Task: estimate the Stillinger-Weber (force field) result for hexagonal ordered Cd0.5Zn0.5Se (space group P63mc) (+1.5% equibiaxial strain in (0001)) (remark: without LO-TO splitting).
Answer: highest Γ-point phonon frequency 312 cm^-1

As measured, Hf0.5Ti0.5O2 (Pbcn) has a density of 7.21 g/cm³.
Task: estimate the PBE result for tetragonal ordered Hf0.5Ti0.5O2 (space group I-4m2).
Answer: lattice parameter a 3.919 Å, unit cell dimension c 10.16 Å, crystallographic density Dx 6.179 g/cm³, average distance from each atom to its closest neighbor 1.998 Å, smallest first-neighbour distance of hafnium 2.036 Å and longest center-to-vertex distance in the Hf coordination polyhedron 2.161 Å